SnInCsBr4 (space group I4mm)
functional: HSE06
calculated least direct gap: 1.65 eV
calculated band gap with spin-orbit coupling: 1.45 eV
calculated least direct gap with spin-orbit coupling: 1.45 eV

TaRb3F7 (space group Cm)
functional: HSE06
calculated least direct gap: 1.97 eV

RhNa2RbH6 (space group P-3m1)
functional: HSE06
calculated least direct gap: 3.46 eV
calculated band gap with spin-orbit coupling: 3.36 eV

SnHgCu2Te2S2 (space group Fmm2)
functional: HSE06
calculated least direct gap: 0.29 eV
calculated band gap with spin-orbit coupling: 0.21 eV
calculated least direct gap with spin-orbit coupling: 0.23 eV

Li7N2At (space group R3m)
functional: r2SCAN
calculated least direct gap: 1.98 eV
calculated band gap with spin-orbit coupling: 1.92 eV
calculated least direct gap with spin-orbit coupling: 1.92 eV

YEr2Cs3S6 (space group C2/m)
functional: HSE06
remark: 4f levels left out
calculated least direct gap: 3.38 eV

sulvanite-type copper vanadium selenide
functional: HSE06
calculated least direct gap: 2.01 eV
calculated band gap with spin-orbit coupling: 1.71 eV

Ca4Li3CsBr12 (space group Im-3)
functional: HSE06
calculated least direct gap: 5.90 eV
calculated band gap with spin-orbit coupling: 5.69 eV